First-principles data

[DFT-LDA] beta-ZrSi (Cmcm), (010) surface, 14.8 Å film (remark: doubtful: it includes the strain energy of another functional's geometry): γ_surf = 2.3 J m-2
[GGA-PBE] SnGe2Si5 (R3m, No. 160): lattice constant a = 4.023 Å, c = 39.47 Å
[revPBE] ZrW2 (Fd-3m, No. 227): DOS within ~0.4 eV of EF = 0.489 states/eV per atom
[PBE+D3] Ga3As2Sb (P3m1, No. 156), S at the Sb position (site 2 of 2), 1 in 6 (remark: doubtful: it includes the strain energy of another functional's geometry): substitution energy = -0.8 eV